L12 Fe3Pt (space group Pm-3m), Zn substituting for Pt, 1 in 8 / r²SCAN / lattice constant a 3.732 Å / mean distance from the doped site to its 12 nearest neighbours 2.607 Å / change in volume per atom -0.881 %
NbMnRuIr (110) (space group F-43m), slab thickness = 8.7 Å / PBEsol+DMFT / largest lasting moment of a d shell in the paramagnet 3.951 μB / largest instantaneous moment of a d shell 4.054 μB